Simulation summary

At the DFT-HSE06 level, the Y–La complex (Y_Hf–La_Hf) in monoclinic HfO2 (P2_1/c) (charge -1, spin 1/2, about C1 symmetry, nucleus: O with 1 Hf at 2.06 Å, 1 O at 2.13 Å, 1 Y at 2.17 Å and 1 La at 2.30 Å, with the most spin) (remark: this charge is never the stable one) shows an isotropic ¹⁷O hyperfine coupling a of -53.5 MHz, an axial ¹⁷O hyperfine coupling b (A∥ = a + 2b) of -89.2 MHz, a quadrupole coupling eQVzz/h of ¹⁷O of -9.72 MHz, a field-gradient asymmetry η of 0.23, a net spin on the atom (in its Voronoi cell) of 0.544 electrons and a net s spin on the atom (in its PAW sphere) of 0.010 electrons.

According to r²SCAN on HSE06 geometries, Al on Zr's site next to C on O's site in monoclinic ZrO2 (P21/c) (charge 0, spin 1/2, on the O site with 3 Zr at a mean 2.09 Å, about C1 symmetry, nucleus: O with 1 C at 1.45 Å and 3 Zr at 2.15 to 2.29 Å, 1.45 Å from the atom with the most spin) (remark: this charge is never the stable one; in a test radical the isotropic part was over 25% off the all-electron value) has an isotropic ¹⁷O hyperfine coupling a of -19.8 MHz and an axial ¹⁷O hyperfine coupling b (A∥ = a + 2b) of -12.4 MHz.

According to PBEsol on HSE06 geometries, Ca on Al's site next to Ge on Al's site in alpha-Al2O3 (R-3c) (charge -1, spin 1/2, about C3 symmetry, nucleus: O with 2 Al at 1.82 to 1.84 Å, 1 Ge at 2.02 Å and 1 Ca at 2.29 Å, 2.02 Å from the atom with the most spin, mean of 3 alike) (remark: this charge is never the stable one) has an isotropic ¹⁷O hyperfine coupling a of -60.6 MHz, an axial ¹⁷O hyperfine coupling b (A∥ = a + 2b) of -10.3 MHz, a quadrupole coupling eQVzz/h of ¹⁷O of 3.75 MHz and a net spin on the atom (in its Voronoi cell) of 0.066 electrons.

At the DFT-HSE06 level, the Ta–Si complex (Ta_Hf–Si_Hf) in ZrHfO4 (Pc) (polar orthorhombic phase, Hf and Zr in alternate (001) planes, charge 0, spin 1/2, about C1 symmetry, nucleus: O with 2 Zr at 2.08 to 2.13 Å and 1 Ta at 2.14 Å, 2.14 Å from the atom with the most spin) (remark: this charge is never the stable one) shows an isotropic ¹⁷O hyperfine coupling a of 1.19 MHz, an axial ¹⁷O hyperfine coupling b (A∥ = a + 2b) of -4.35 MHz, a quadrupole coupling eQVzz/h of ¹⁷O of 1.00 MHz, a field-gradient asymmetry η of 0.46, a net spin on the atom (in its Voronoi cell) of 0.041 electrons and a net p spin on the atom (in its PAW sphere) of 0.009 electrons.